We ran DFT-PBEsol on Al substituting for Si in CeSi2 (I41/amd) (1 in 20) and found that its density of states within about 0.4 eV of the Fermi energy is 2.099 states/eV per atom.
We ran DFT-PBEsol on Pt2PdAl (P4/mbm) and found that its density of states within about 0.4 eV of the Fermi energy is 0.625 states/eV per atom.
When Al substituting for In (Al$_\text{In}$) (11-fold site) in ZrPtIn$_{5}$ (P4/mmm) (1/20 substitution) is calculated with r²SCAN+SOC, the density of states within about 0.4 eV of the Fermi energy is 0.407 states/eV per atom.
When a neutral Zr antisite on the Ti site (Zr$_\text{Ti}$) in Zr$_{2}$TiMoC$_{4}$ (C2/m) (simulation box of 32 atoms) is calculated with r²SCAN+SOC, the density of states within about 0.4 eV of the Fermi energy is 0.321 states/eV per atom.
We ran DFT (LDA) on Ta substituting for W in MgWRh2 (P4/mmm) (1 in 8) and found that its density of states within about 0.4 eV of the Fermi energy is 0.583 states/eV per atom.
When a neutral Sb monovacancy (V$_\text{Sb}$) in Hf$_{3}$Ti$_{7}$Ga$_{3}$Sb$_{3}$ (P$\bar{6}$2m) (simulation box of 32 atoms) is calculated with HLE17, the density of states within about 0.4 eV of the Fermi energy is 1.002 states/eV per atom.
We ran DFT-HSE06 on Pt substituting for Au in YAuGa6 (P4/mmm) (1 in 4) and found that its density of states within about 0.4 eV of the Fermi energy is 0.238 states/eV per atom.
We ran DFT-HSE06 on a neutral Cu-on-Ni antisite in CuCoNiS4 (Imma) (28-atom cell) and found that its density of states within about 0.4 eV of the Fermi energy is 0.241 states/eV per atom.